Simulation summary

According to rev-vdW-DF2, SnSiN<sub>2</sub>O in Cc (remark: doubtful) has a hole mass (harmonic mean over directions) of 3.008 m_e.
According to r²SCAN, ScCdInO<sub>4</sub> (scandium cadmium indium oxide) in Imma has a hole mass (harmonic mean over directions) of 2.363 m_e.
At the PBE+D3(BJ) level, Pb2CaI6 in P3m1 (+0.75% biaxial strain in the (0001) plane) shows a hole mass (harmonic mean over directions) of 0.869 m_e, an energy relative to the unstrained cell of 0.378 meV/atom and a mean in-plane stress, positive in tension of 0.206 GPa.
According to PBEsol, ZrSiC<sub>2</sub> in P3m1 has a hole mass (harmonic mean over directions) of 0.721 m_e.
According to r2SCAN+rVV10, Ti<sub>2</sub>SiGeN<sub>4</sub>O<sub>2</sub> in P1 has a hole mass (harmonic mean over directions) of 1.820 m_e.
According to PBE, NaBa<sub>2</sub>Ta<sub>3</sub>O<sub>10</sub> (sodium barium tantalum oxide) in P4/mmm has a hole mass (harmonic mean over directions) of 1.676 m_e.
At the LDA level, TiSr<sub>2</sub>N<sub>2</sub>I<sub>2</sub> in I4/mmm (pressure: 10 GPa) (remark: doubtful: the gap is so narrow that the bands may be inverted) shows a hole mass (harmonic mean over directions) of 0.207 m_e.
According to r2SCAN+rVV10, β-silicon nitride in P6<sub>3</sub>/m has a hole mass (harmonic mean over directions) of 1.005 m_e.
According to PBEsol, ordered Ga<sub>0.25</sub>Al<sub>0.75</sub>N in Cm has a hole mass (harmonic mean over directions) of 0.634 m_e.
According to r²SCAN, ScInN2 in Cm has a hole mass (harmonic mean over directions) of 0.656 m_e.
At the PBE level, InGaAl2P4 in Cm shows a hole mass (harmonic mean over directions) of 0.286 m_e.
At the revPBE level, Ga<sub>2</sub>AlAs<sub>3</sub> (gallium aluminum arsenide) in Imm2 (biaxially strained by -2% in the (001) plane) shows a hole mass (harmonic mean over directions) of 0.152 m_e.
According to rSCAN, rock-salt lithium chloride in Fm-3m (biaxially strained by +0.8% in the (110) plane) has a hole mass (harmonic mean over directions) of 1.176 m_e, an energy relative to the unstrained cell of 0.220 meV/atom and a mean in-plane stress, positive in tension of 0.612 GPa.
According to PW91, monoclinic sodium hydroxide (biaxially strained by +1.5% in the (010) plane) (remark: doubtful) has a hole mass (harmonic mean over directions) of 1.379 m_e.
According to PBEsol, Sn2GeSiO8 in Cmmm (-3% uniaxial strain along [010], other dimensions held) has a hole mass (harmonic mean over directions) of 1.296 m_e, an energy relative to the unstrained cell of 15.44 meV/atom and a uniaxial stress, positive in tension of -16.06 GPa.
According to LDA, chalcopyrite CdSiAs2 in I-42d has a hole mass (harmonic mean over directions) of 0.111 m_e.
According to r²SCAN, MgSn<sub>5</sub>O<sub>6</sub> (magnesium tin oxide) in Cm (ε_[010] = +1.6%, uniaxial) has a hole mass (harmonic mean over directions) of 0.888 m_e, an energy relative to the unstrained cell of 2.395 meV/atom and a uniaxial stress, positive in tension of 2.930 GPa.
Experimentally, unstrained Si (Fd-3m) has a hole mass of 0.49 m_e (300 K). According to optB88-vdW, silicon in C2/m (ε_[100] = +2.4%, uniaxial) has a hole mass (harmonic mean over directions) of 0.254 m_e.
According to PBE, Ga<sub>5</sub>C<sub>3</sub>N in P6<sub>3</sub>mc has a hole mass (harmonic mean over directions) of 0.436 m_e.
At the GLLB-SC level, LiC (lithium carbide) in Immm (biaxially strained by +3% in the (010) plane, cell otherwise fixed) (remark: doubtful: the differences between the cells may be largely numerical noise or rounding) shows a hole mass (harmonic mean over directions) of 1.831 m_e.
At the PBEsol level, KNaGa<sub>2</sub>O<sub>4</sub> (potassium sodium gallium oxide) in P-1 (remark: doubtful) shows a hole mass (harmonic mean over directions) of 2.146 m_e.
According to PBE, Zn<sub>2</sub>CdHgS<sub>4</sub> (zinc cadmium mercury sulfide) in P-42m has a hole mass (harmonic mean over directions) of 0.258 m_e.
According to PBEsol, TiWO<sub>5</sub> (titanium tungsten oxide) in I4mm (remark: doubtful) has a hole mass (harmonic mean over directions) of 1.422 m_e.
According to PBE, magnesium metavanadate in C2/m (pressure: 2.5 GPa) (remark: doubtful) has a hole mass (harmonic mean over directions) of 3.642 m_e.
According to r²SCAN, H<sub>4</sub>MnO<sub>2</sub>BrCl in Cm (remark: doubtful) has a hole mass (harmonic mean over directions) of 1.870 m_e.
According to r²SCAN, SrCaHf2O6 in I-42m (-1.2% biaxial strain in the (001) plane) (remark: doubtful) has a hole mass (harmonic mean over directions) of 0.865 m_e.
According to PBE, Mg<sub>2</sub>TlInH<sub>6</sub> (magnesium thallium indium hydride) in P4/mmm (biaxially strained by +3.6% in the (100) plane, cell otherwise fixed) has a hole mass (harmonic mean over directions) of 0.407 m_e, an energy relative to the unstrained cell of 8.032 meV/atom and a mean in-plane stress, positive in tension of 2.748 GPa.
At the PBEsol level, hexagonal WO3 in P6/mmm (at 3 GPa) (remark: doubtful) shows a hole mass (harmonic mean over directions) of 1.841 m_e.
According to PBEsol, Cd<sub>2</sub>ZnTe<sub>3</sub> (cadmium zinc telluride) in Cmc2<sub>1</sub> (biaxially strained by -1% in the (010) plane) has a hole mass (harmonic mean over directions) of 0.182 m_e, an energy relative to the unstrained cell of 1.602 meV/atom and a mean in-plane stress, positive in tension of -0.709 GPa.
According to rev-vdW-DF2, hafnia in P4<sub>2</sub>/nmc (biaxially strained by +4.5% in the (001) plane, cell otherwise fixed) (remark: doubtful) has a hole mass (harmonic mean over directions) of 1.315 m_e.
According to r²SCAN, ordered Si<sub>0.5</sub>Ge<sub>2.5</sub>N<sub>4</sub> in Pm (ε_[001] = -0.75%, uniaxial) (remark: doubtful) has a hole mass (harmonic mean over directions) of 8.133 m_e.
At the PBEsol level, ordered Ge<sub>0.25</sub>Si<sub>0.75</sub> in R3m (+2.4% strain along the [0001] axis, no transverse cell relaxation) shows a hole mass (harmonic mean over directions) of 0.193 m_e, an energy relative to the unstrained cell of 6.453 meV/atom and a uniaxial stress, positive in tension of 4.175 GPa.